HSE06 on r2SCAN geometries predicts that an O atom (bonded to 1 Ga and 2 Zn; to 1 Ga and 3 Zn without the defect; 3.89 Å from the defect) at an O vacancy (charge 0; the missing O was bonded to 4 Zn; nearest metals Zn at 1.7 Å, Zn at 1.8 Å, Zn at 2.0 Å, Zn at 3.1 Å and Zn at 3.3 Å) in amorphous Ga-Zn-O with Ga:Zn = 1:2 (remark: such values missed their lab check; a learned potential made the glass) has a quadrupole coupling C_Q of ¹⁷O of 4.61 MHz.
r²SCAN predicts that an O atom (bonded to 2 In and 1 Ga; 3.20 Å from the defect) at interstitial H (charge -1; as H on metal; nearest metals Ga at 1.7 Å, In at 1.9 Å, In at 2.4 Å, Ga at 2.9 Å and Ga at 3.4 Å) in amorphous In-Ga oxide (In:Ga = 1:2) (remark: such values missed their lab check; a learned potential made the glass; usually not the lowest form at this charge) has a quadrupole coupling C_Q of ¹⁷O of 3.97 MHz and a field-gradient asymmetry η of 0.57.